Calculated properties

HSE06 on r²SCAN+rVV10 geometries run on Dy-doped tetragonal (P42/nmc) HfO2 with Dy on 18.8% of cation sites and compensating vacancies on 4.69% of O sites, stress-free, one quasi-random Hf26Dy6O61 cell (remark: not checked against measurements; the tetragonal cell is distorted, and is tetragonal only on average; nearer to cubic than to tetragonal; 4f levels left out) finished: theoretical E_g (counting any defect levels) = 5.84 eV